Simulation summary

MgCd$_{3}$S$_{3}$Te (Pmn2$_{1}$) / r2SCAN+D4 (remark: doubtful) / hole mass (harmonic mean over directions) 0.530 m_e
MgPb$_{2}$SnS$_{4}$ (C2/m) / DFT (r2SCAN) / hole mass (harmonic mean over directions) 0.265 m_e
GaZn2SbSO5 (P1) / DFT-PBEsol / hole mass (harmonic mean over directions) 1.009 m_e / shear modulus (Hill average) 50.88 GPa / Young's modulus (Hill average) 134.6 GPa / Poisson's ratio (Hill average) 0.323 / longitudinal speed of sound in a polycrystal 5.749 km/s
KBa$_{2}$PO (P4/mmm) / DFT-PBEsol / hole mass (harmonic mean over directions) 0.232 m_e / shear modulus (Hill average) 27.48 GPa / Young's modulus (Hill average) 68.43 GPa / elastic constant C11 92.89 GPa / elastic constant C12 32.52 GPa